{"formula": "MoReS4", "sg": "Pm", "case": "sheet, 3 layers", "xc": "r2SCAN+D3(BJ)-ATM", "vacuum work function [eV]": 4.5}
{"formula": "GeSb2Se2Te2", "sg": "R3m", "case": "sheet, 1 layer", "xc": "PBEsol", "theoretical band gap [eV]": 0.4}